Simulation summary

The (11-20) surface of Sc3InN4 (space group R-3m) (6.5 Å film) was studied in PET-OMAD-S (machine-learned potential), where its surface formation energy equals 2.34 J/m2.
Mg$_{\mathrm{Ti}}$ in Ti$_2$TaAlC$_2$ (space group P6$_3$/mmc) (doped with 8.33% magnesium) was studied in GGA-PBEsol, where its DOS within ~0.4 eV of E$_F$ equals 0.342 states/eV per atom.
L12 Pd$_3$Au was studied in GGA-PBE (remark: doubtful), where its DOS within ~0.4 eV of E$_F$ equals 1.178 states/eV per atom.
Within r2SCAN+rVV10, an ultrathin sheet of VSnS$_3$Se (space group P2$_1$/m) (2L) is found to have a WF of 5.91 eV.
Within rev-vdW-DF2, Bi$_{\mathrm{Sb}}$ in Ge$_2$SbGaTe$_5$ (space group P3m1) (on 1 of 4 sublattice sites) is found to have a DOS within ~0.4 eV of E$_F$ of 0.337 states/eV per atom.
Within GGA-PBE, a (100) film of Au5Ag (about 14 Å thick ({111} on the underlying cubic axes)) is found to have a calculated bandgap energy of 0.00 eV.
Within Tersoff (force field), diamond-cubic Ge (space group Fd-3m) is found to have a Voigt–Reuss–Hill shear modulus of 58.05 GPa, a Young's modulus (Voigt–Reuss–Hill average) of 138.7 GPa, a C$_{11}$ of 138.5 GPa, a C$_{12}$ of 44.43 GPa, a C$_{44}$ of 66.82 GPa and a Poisson's ratio ν$_H$ in the Hill approximation of 0.195. In the lab, it shows a shear modulus of 54.6 GPa, a Young's modulus of 131.6 GPa (isotropic aggregate from single-crystal data), a C11 of 128.5 GPa (single crystal, 298 K, adiabatic), a C12 of 48.3 GPa (diamond, 300 K), a C44 of 68.3 GPa (diamond, 298 K, ultrasound) and a Poisson's ratio of 0.28.
An ultrathin sheet of ordered W$_{0.5}$Mo$_{0.5}$O$_3$ (space group Pm) (1-layer) was studied in r²SCAN, where its calculated bandgap energy equals 1.45 eV.
Within HSE06@PBE, a (100) slab of LiZnPS$_4$ (space group I-4) (slab thickness = 14.3 Å) is found to have a calculated direct band gap of 3.893 eV.
Within r2SCAN+D3(BJ), a sheet of Sb2S3 (space group C2/m) (2 layers) is found to have an ionization energy of 6.04 eV.
Within GGA-PBE, an ultrathin sheet of AlIn$_5$TeSe$_3$S$_2$ (remark: doubtful) is found to have an electron affinity of 4.21 eV.
A (010) slab of ordered NbAs$_{0.5}$P$_{0.5}$ (space group Imm2) (slab thickness = 3.4 Å) was studied in DFT-LDA, where its electron affinity equals 4.99 eV.
A (010) slab of MnPd$_4$Zn (space group P2$_1$/m) (slab thickness = 4.1 Å) was studied in DFT-LDA (remark: not the ground state), where its WF equals 4.87 eV.
Within GGA-PBE, a (010) slab of TiSi (space group Cmmm) (slab thickness = 12.3 Å) is found to have a WF of 3.59 eV.
Neutral V$_{\mathrm{Ga}}$ (site 1 of 2) in ordered Ga$_{0.4}$Al$_{0.6}$P (space group Cm) (30 atoms/cell) was studied in r2SCAN+D3(BJ), where its M$_{tot}$ per cell equals 3 Bohr magnetons and its maximum atom-resolved spin moment equals 0.252 Bohr magnetons.
Within AM05, Be3La2As2P2 (space group Amm2) (remark: doubtful: it includes the strain energy of another functional's geometry) is found to have a mixing enthalpy with respect to P-6m2 Be$_3$La$_2$P$_4$ and P-6m2 Be$_3$La$_2$As$_4$ of -1.012 meV per atom.
A (100) slab of LiFeAs (space group P4/nmm) (slab thickness = 3.8 Å) was studied in revPBE, where its DOS within ~0.2 eV of E$_F$ equals 0.584 states/eV per atom, its spin polarization ratio near the Fermi energy equals 27.99 % and its maximum atom-resolved spin moment equals 2.361 Bohr magnetons.
The (11-20) surface of Ti2ZrCN2 (space group P3m1) (7.7 Å film) was studied in GGA-PBEsol, where its DOS within ~0.2 eV of E$_F$ equals 0.376 states/eV per atom.
Within PBEsol+D3(BJ), a (100) slab of LiCu$_3$ (space group I4/mmm) (slab thickness = 3.6 Å) is found to have a WF of 3.71 eV.
Pt$_2$Si (space group P-62m) was studied in r²SCAN, where its ΔE$_f$ equals -0.64 eV atom⁻¹. In experiments on Pt2Si (I4/mmm), the formation enthalpy is -213 kJ/mol, or -0.737 eV/atom (298 K).
Within GGA-PBE, a (10-11) slab of GeBi$_2$S$_2$Te$_2$ (space group R-3m) (slab thickness = 3.5 Å) is found to have a DOS within ~0.2 eV of E$_F$ of 0.320 states/eV per atom.
NaCl-type LuSe was studied in GGA-PBE, where its length of lattice vector a equals 5.615 Å, its mass density equals 9.530 g/cm3, its average nearest-neighbor distance ⟨d$_{NN}$⟩ equals 2.807 Å and its minimum interatomic distance equals 2.807 Å. When LuSe (Fm-3m) is measured, a = 5.572 Å (NaCl type, 298 K).
Within r²SCAN, Mg2Zn3CdO6 (space group Cm) is found to have a V/N of 12.5 Å³/atom.
The (110) surface of Sc2AlN3 (space group I4/mmm) (4.4 Å film) was studied in GGA-PBE, where its ionization energy equals 3.56 eV.